Simulation summary

According to r2SCAN+rVV10, KCsS [P4/nmm, no. 129] has a net spin moment of 0.00 Bohr magnetons per atom. According to r2SCAN0, Bi2Si3O9 [P63/m] has a net spin moment of 0.00 Bohr magnetons per atom. At the DFT-r2SCAN level, CoMn3Sc2 [Cmcm, no. 63] shows a net spin moment of 0.41 Bohr magnetons per atom. At the r2SCAN+U level, Lu16Cu15FeO48 [P1] (remark: the magnetic order is undecided) shows a net spin moment of 0.00 Bohr magnetons per atom. According to DFT-r2SCAN, Co2TaB2 [C2/m, no. 12] (remark: the magnetic order is undecided) has a net spin moment of 0.34 Bohr magnetons per atom. According to HSEsol, AlSc7Ag8Cs16Br48 [Fm-3m, no. 225] has a net spin moment of 0.00 Bohr magnetons per atom. At the DFT-r2SCAN level, SrGaSiH [P3m1] shows a net spin moment of 0.00 Bohr magnetons per atom. According to r2SCAN+rVV10, BeSiSb2 [I-42d] has a net spin moment of 0.00 Bohr magnetons per atom. At the r2SCAN+rVV10 level, ZnBeTe2 [I-42d] shows a net spin moment of 0.00 Bohr magnetons per atom. At the r2SCANh level, Zn16Si7CO32 [Cm, no. 8] shows a net spin moment of 0.00 Bohr magnetons per atom. According to DFT-HSE06, ScGeO3 [P-31m, no. 162] has a net spin moment of 0.00 Bohr magnetons per atom. At the r2SCAN+rVV10 level, CsPrZnTe3 [Cmcm] (remark: 4f moments left out) shows a net spin moment of 0.00 Bohr magnetons per atom. According to DFT-r2SCAN, SnNi2U2 [P4/mbm, no. 127] has a net spin moment of 0.00 Bohr magnetons per atom. According to PBE0, CaZr(BO3)2 [R-3] has a net spin moment of 0.00 Bohr magnetons per atom. At the DFT-r2SCAN level, LiYB [Cmcm] shows a net spin moment of 0.00 Bohr magnetons per atom. According to DFT-r2SCAN, PtFeZr4 [I422, no. 97] has a net spin moment of 0.37 Bohr magnetons per atom. According to r2SCAN+rVV10, Ag2CdIn2Sn [Fmm2] has a net spin moment of 0.00 Bohr magnetons per atom. According to r2SCAN+rVV10, Al3ScN4 [Cm, no. 8] has a net spin moment of 0.00 Bohr magnetons per atom. According to r2SCAN+D4, HSiAsO3 [Pnma, no. 62] has a net spin moment of 0.00 Bohr magnetons per atom. At the r2SCAN+rVV10 level, Cu2BiKS3 [P-1, no. 2] shows a net spin moment of 0.00 Bohr magnetons per atom. According to DFT-r2SCAN, Zr3N2 [C2/m] has a net spin moment of 0.00 Bohr magnetons per atom. According to DFT-r2SCAN, Al12Mg16Y [I-43m, no. 217] has a net spin moment of 0.00 Bohr magnetons per atom. At the r2SCANh level, Ti16GaBi7O44 [P1, no. 1] shows a net spin moment of 0.00 Bohr magnetons per atom. According to DFT-r2SCAN, Ta2NaC3 [P-3m1, no. 164] has a net spin moment of 0.00 Bohr magnetons per atom. According to revTPSS, CoHoSi [Pnma, no. 62] (remark: 4f moments left out) has a net spin moment of 0.00 Bohr magnetons per atom. At the DFT-r2SCAN level, Al53InN54 [R3, no. 146] shows a net spin moment of 0.00 Bohr magnetons per atom. At the r2SCANh level, BiMg2VO6 [Cmcm] shows a net spin moment of 0.00 Bohr magnetons per atom. At the r2SCAN+rVV10 level, AgCd2GaS4 [Pmn21] shows a net spin moment of 0.00 Bohr magnetons per atom. At the r2SCAN+rVV10 level, h-Al2Ti shows a net spin moment of 0.00 Bohr magnetons per atom. According to r2SCAN+rVV10, L1₂-ordered AgPt3 has a net spin moment of 0.00 Bohr magnetons per atom. At the r2SCAN+rVV10 level, Ga7BN8 [Cm, no. 8] shows a net spin moment of 0.00 Bohr magnetons per atom. According to DFT-r2SCAN, Pb3O5 [Cmce, no. 64] has a net spin moment of 0.00 Bohr magnetons per atom.